Calculated properties

Po6Bi4As2Se3 (C2/m) | PET-MAD-S 1.6+D3(BJ) (machine-learned potential) | G_VRH: 13.33 GPa | E_VRH: 32.82 GPa | maximum zone-centre vibrational frequency of the computational cell: 161.2 cm-1 | ΔE_mix vs. R-3m Po2As2Se and R-3m Po2Bi2Se: 10.56 meV per atom | Poisson's ratio (Voigt–Reuss–Hill average): 0.231
Ba2Pt3CuGe4 (P-4m2), neutral Cu-on-Pt antisite (4-fold site), 30-atom cell, from the pure elements | GGA-PBEsol | energy of formation: 1.00 eV
MgGa2GeO6 (010) surface (C2/c), 10.4 Å slab | HSE | E_vac − E_CBM: 4.97 eV
Au3Ag2CuIn2 (Cm) | GGA-PBEsol | softest optical mode frequency at q = 0 (negative if unstable): 28.67 cm-1
intermetallic Ba3Ir4In4 (I-42m), neutral barium vacancy (V_Ba), supercell size: 33 atoms, reference: pure elements | HSE (remark: doubtful: it includes the strain energy of another functional's geometry) | energy of formation: 2.19 eV
Fe2Ir2O7 (iron iridium oxide) (Fd-3m) | GGA-PBEsol (remark: not the ground state) | single-crystal elastic constant C44: 60.26 GPa | maximum zone-centre vibrational frequency of the computational cell: 773.2 cm-1 | largest on-site spin moment: 3.662 Bohr magnetons | Poisson's ratio (Voigt–Reuss–Hill average): 0.318 | polycrystalline longitudinal sound velocity: 5.746 km s⁻¹ | vt (polycrystal): 2.966 km s⁻¹
intermetallic MgPd2Ga (P4/mmm) | r²SCAN | a-axis length: 4.207 Å | lattice constant c: 3.372 Å
Mg4CdZnSe6 (P2/m), neutral Mg vacancy (site 1 of 2), 24-atom cell, from the pure elements | GGA-PBEsol | energy of formation: 3.78 eV